{"compound": "orthorhombic hafnium titanate", "space_group": "P2_12_12", "method": "LDA", "calculated E_g [eV]": 2.70, "observed": "HfTiO4 (orthorhombic, Pbcn): optical gap 3.42 eV (film, annealed, indirect allowed transition, XPS Hf:Ti 0.38:0.62, optical absorption)"}
{"compound": "Pb2ZrTiO6", "space_group": "Pmm2", "system": "at 10 GPa", "method": "r²SCAN", "maximum first-shell Zr–neighbour separation r_max [Å]": 2.166, "relative change in volume ΔV/V_0 [%]": -6.901}